Calculated properties

When a free-standing (010) slab of monoclinic (P21/c) ZrO$_2$ with 5 cation layers (no adsorbates) is calculated with r2SCAN+rVV10 (remark: this method missed its lab check), the relative change in interlayer spacing from the bulk value for cation layers 1 and 2 (layer 1 at the surface, mean of the two faces) is -8.1 % and the relative change in interlayer spacing from the bulk value for cation layers 2 and 3 (layer 1 at the surface, mean of the two faces) is 0.9 %.
When a freestanding Hf$_{0.5}$Zr$_{0.5}$O$_2$ membrane with (100) faces and 8 cation layers, derived from the tetragonal P42/nmc polymorph (hkl relative to a 3.6 Å × 3.6 Å × 5.2 Å cell, alternating Hf and Zr cation planes, each surface covered with 5 H$_2$O per 37 Å² cell) is calculated with r2SCAN+rVV10 (remark: not checked against measurements; it may have no barrier to the lower form; only metastable), the relative change in interlayer spacing from the bulk value for cation layers 1 and 2 (layer 1 at the surface, mean of the two faces) is -6.2 %, the relative change in interlayer spacing from the bulk value for cation layers 2 and 3 (layer 1 at the surface, mean of the two faces) is 3.5 %, the relative change in interlayer spacing from the bulk value for cation layers 3 and 4 (layer 1 at the surface, mean of the two faces) is -2.1 % and the relative change in interlayer spacing from the bulk value for cation layers 4 and 5 (layer 1 at the surface, mean of the two faces) is 2.3 %.